Computed values

| crystal | theory | remark | valence band step from the substrate to the film [eV] | conduction band step from the substrate to the film [eV] |
|---|---|---|---|---|
| Pm-3m SrTiO3(100) on I-4 ZnAl2Se4(100) | r²SCAN+rVV10 with HSE06 band edges | - | 2.23 | 2.34 |
| orthorhombic GdAlO3(100)/t-HfO2(001) heterostructure, lattice match 4 | r²SCAN+rVV10 with HSE06 band edges | 4f levels left out | 0.0584 | 0.590 |
| rhombohedral double perovskite Ba2BiSbO6(10-14)/tetragonal CuGaSe2(101) heterostructure | r²SCAN+rVV10 with HSE06 band edges | - | -1.08 | 0.260 |
| Fm-3m CaS(100) on Pnma SrSnO3(010) | r²SCAN+rVV10 with HSE06 band edges | - | 1.76 | 1.58 |